At the GFN1-xTB (tight binding) level, ordered Si0.375Ge0.625 (P-43m, #215) shows an incompressibility of 74 GPa. According to PET-OMat-S (machine-learned potential), CdAs2O6 (cadmium metaarsenate) (P-31m, #162) has an incompressibility of 128 GPa. At the MACE-MPA-0+D3(BJ) (machine-learned potential) level, SiSSe (P3m1, #156) shows an incompressibility of 48 GPa. According to PET-MAD-S 1.6 (machine-learned potential), ordered In0.5Ga0.25Al0.25Sb (P3m1, #156) has an incompressibility of 46 GPa. According to PBE+D3, NaCl-type lanthanum arsenide has an incompressibility of 67 GPa. Measurements on it find a bulk modulus of 92 GPa. At the DFT-r2SCAN level, AlB2-type yttrium diboride shows an incompressibility of 167 GPa. At the PET-MAD-S 1.6 (machine-learned potential) level, Al (aluminum) (Fm-3m, #225) (started as fcc) shows an incompressibility of 83 GPa. Experimentally, Al (Fm-3m) has a bulk modulus of 75 GPa (293 K). According to MACE-MPA-0 (machine-learned potential), ordered CuIn0.75Ga0.25O2 (P-3m1, #164) has an incompressibility of 118 GPa.